Formula & Symmetry & Functional & Result \\
\hline
Sn2Mg5Sr & Immm & r²SCAN & shear modulus G 29.4 GPa; modulus of elasticity 71.0 GPa; Poisson's ratio ν 0.21; theoretical density 3.50 g cm⁻³; bulk modulus B 40.6 GPa; elastic anisotropy index Aᵁ 0.10 \\
PdRh4La2As3 & P-4m2 & r²SCAN & interband part of Im ε(ω) at a photon energy of 0.5 eV 51; interband part of Im ε(ω) at a photon energy of 0.75 eV 36; interband part of Im ε(ω) at a photon energy of 1 eV 34; interband part of Im ε(ω) at a photon energy of 1.25 eV 26; interband part of Im ε(ω) at a photon energy of 1.5 eV 22; interband part of Im ε(ω) at a photon energy of 2 eV 17 \\